Computed values

Calculations on LiBaYO3 in Cmcm with r2SCAN+rVV10 yield a volume of 14 Å³ per atom.
Calculations on Ce3Rh4 in R-3 with DFT (r2SCAN) yield a calculated band gap of 0.0 eV.